First-principles data

(001)-oriented NaCl-type americium phosphide surface, 11.3 Å film
functional: PBEsol+SOC
E_surf: 0.97 J/m^2

Ti2LaSrO6 [I-42m], neutral O vacancy defect (4-fold site), 40-atom cell, from the pure elements
functional: r2SCAN
defect formation energy: 6.46 eV

Ge7SiC4 [P3m1], neutral C vacancy defect (site 4 of 4), 36-atom cell
functional: HISS
electronic DOS in a window of about ±0.4 eV centered on the Fermi energy: 0.148 states/eV per atom

GaInScN3 [Cc], Cd substituting for Sc, 1 in 6
functional: HSE06
calculated largest gap near EF: 1.760 eV
calculated energy of the lowest unoccupied state relative to the highest occupied state: 0.797 eV
total magnetization of the cell: 1 Bohr magnetons
maximum site-projected spin moment: 0.524 Bohr magnetons